DFT results

PbZn₁₁P₄I₁₂ (space group Pm, #6) | r2SCAN with spin-orbit coupling | ΔE_valley (VBM, r2SCAN): 0.000 meV
chalcopyrite InGaP₂ (space group I4̄2d, #122) | r2SCAN with spin-orbit coupling | ΔE_valley (VBM, r2SCAN): 0.000 meV
CaLu2Se4 (space group P2/m) | r2SCAN with spin-orbit coupling | ΔE_valley (VBM, r2SCAN): 0.000 meV
ZnThTeO6 (space group P312) | r2SCAN with spin-orbit coupling | ΔE_valley (VBM, r2SCAN): 74 meV
CuIn₂S₃I (space group Cm, #8) | r2SCAN with spin-orbit coupling | ΔE_valley (VBM, r2SCAN): 0.000 meV
HgIn₂Se₄ (space group I4̄, #82) | r2SCAN with spin-orbit coupling | ΔE_valley (VBM, r2SCAN): 0.000 meV
K3TlCl4 (space group Pm-3m) | r2SCAN with spin-orbit coupling | ΔE_valley (VBM, r2SCAN): 0.000 meV
cubic K₂PtBr₆ (space group Fm3̄m, #225) | r2SCAN with spin-orbit coupling | ΔE_valley (VBM, r2SCAN): 0.000 meV
Ru3GaSiP (space group P212121) | r2SCAN with spin-orbit coupling | ΔE_valley (VBM, r2SCAN): 0.000 meV
Sn2SeS (space group Pmn21) | r2SCAN with spin-orbit coupling | ΔE_valley (VBM, r2SCAN): 0.000 meV
Cd₂ZnTe₃ (space group Imm2, #44) | r2SCAN with spin-orbit coupling | ΔE_valley (VBM, r2SCAN): 0.000 meV
Bi2SnSe4 (space group R3m) | r2SCAN with spin-orbit coupling | ΔE_valley (VBM, r2SCAN): 25 meV
K₃Pb₂Sn₄H₃ (space group P31m, #157) | r2SCAN with spin-orbit coupling | ΔE_valley (VBM, r2SCAN): 0.000 meV
PbBiO₂Br (space group I4mm, #107) | r2SCAN with spin-orbit coupling | ΔE_valley (VBM, r2SCAN): 39 meV